- (110) 180° domain wall in tetragonal KNbO₃, under -2% biaxial strain in the plane normal to the polar axis: r²SCAN+rVV10 (remark: not checked against measurements; the path didn't fully converge) Peierls barrier of the domain wall per unit area 113.1 mJ/m²